Simulation summary

| Formula | Symmetry | Theory | N(EF) [per eV per atom] |
|---|---|---|---|
| Zr3PdGa3 | C2/m | r2SCAN | 0.56 |
| Hf5CrRu4 | Pmma, orthorhombic | r2SCAN | 0.27 |
| BaPdPtSn2 | I-4m2 | r2SCAN | 0.58 |
| Sc4Pt2In | P63/mmc, hexagonal | r2SCAN | 0.66 |
| Cu2Au13 | P-1, triclinic | r2SCAN | 0.26 |
| NbV4Ga | Cmmm, orthorhombic | r2SCAN | 0.88 |
| V6MoFe5 | Immm, orthorhombic | r2SCAN | 0.77 |
| Y5In2Si2 | Cmce, orthorhombic | r2SCAN | 0.81 |
| MgAgAl | Amm2, orthorhombic | r2SCAN | 0.25 |
| CeMn2Ge2 | I4/mmm, tetragonal | r2SCAN | 0.43 |
| Ca2Zn4Ga3Sn | P-4m2 | r2SCAN | 0.29 |
| La2Rh3IrSi4 | P-4m2, tetragonal | r2SCAN | 0.47 |
| La4FeCl5 | C2/m, monoclinic | r2SCAN+rVV10 | 0.13 |
| CaAuIn4 | Pmma, orthorhombic | r2SCAN | 0.39 |
| TaNb2W | Fm-3m, cubic | r2SCAN | 1.01 |
| DyRh3B2 | P6/mmm, hexagonal | r2SCAN | 0.35 |
| Ni14CuSn | Amm2, orthorhombic | r2SCAN | 1.12 |
| CuAg2Zn | P4mm, tetragonal | r2SCAN | 0.26 |
| CaLaRh2As2 | Imm2, orthorhombic | r2SCAN | 0.56 |
| Ba2Cu4InGe3 | P-4m2, tetragonal | r2SCAN | 0.48 |
| TaNb6Al | Pm-3, cubic | r2SCAN | 0.86 |
| LaPtGa4 | Cmcm | r2SCAN | 0.28 |
| Pd5Ge | C2/m, monoclinic | r2SCAN | 0.54 |
| double perovskite La2CuIrO6 | P-1, triclinic | r2SCAN+U | 0.062 |
| Tl3NpSn2Te6 | C2/m, monoclinic | r2SCAN+rVV10 | 0.59 |
| MgInGa6 | P4/mmm | r2SCAN | 0.36 |
| Sr3Pd4In2 | C2/m, monoclinic | r2SCAN | 0.48 |
| Ba6PtAg2 | P21/c | r2SCAN | 0.77 |
| WRu2Be | Fm-3m, cubic | r2SCAN | 0.10 |
| Ti2Cd | I4/mmm, tetragonal | r2SCAN | 0.56 |
| TaW2Mo8 | C2/m, monoclinic | r2SCAN | 0.45 |
| La3Si | Cmcm, orthorhombic | r2SCAN | 0.65 |